| Crystal | Case | Theory | Remark | net Mo atom uptake per ALD cycle at 100 °C [atoms/nm²] |
|---|---|---|---|---|
| CpMo(CO)2(allyl)/N2H4 thermal ALD process for Mo on Mo(110) | doses: 10 Pa for 2 s then 100 Pa for 10 s, with 5 s purges | a mean-field microkinetic model on r2SCAN+rVV10//rev-vdW-DF2 (worse than guessing on published processes) | this model missed its lab check; the precursor already loosens a ligand as it lands; the model has no sink for the precursor's carbon, so any that stays limits growth; saturation is unsure, as dense layers rebuild the surface; no growth of Mo, with solid C favoured; that may be false, as this functional puts deposition too far uphill; not yet steady | 0.00 |